compound; case; method; remark; In 3d5/2 core-level binding energy (CLBE, from the surface's pre-adsorption vacuum level, aligned to one measured peak) [eV]
bare InP(110) surface; "surface In atom (bonded to 3 P, and to S of the adsorbate; 0.2 Å below the adsorbate-free surface's top heavy atom) beside the adsorbed product of the step H2S → SH* + H* (H2S dissociates at a bond to H), θ = 0.68 nm⁻²"; r²SCAN ΔSCF on r²SCAN+rVV10 geometries; "its lab check passed, but had no case like this; its calibration, in a metal, may not carry over; the product may have lower forms"; 449.07
F-covered AlN(0001) (3 F per 4 topmost Al); In atom (bonded to 2 C, and to F of the surface) of intact adsorbed InMe3, θ = 1.00 nm⁻²; PBEsol ΔSCF on r²SCAN+rVV10 geometries; "its lab check passed, but had no case like this; the slab has an unscreened polarization field; partly dissociated, with a bond stretched by over 18%; the slab's own field lowers the top's lines by roughly 0.55 eV against the substrate's; its calibration, in a metal, may not carry over; at best metastable, as a reacted form is lower; a bond of the surface opens"; 452.11